First-principles data

PBEsol predicts that CN₂Nb₂Ti(110) surface (space group No. 139) (8.7 Å thin film) has a calculated band-gap energy of 0.00 eV.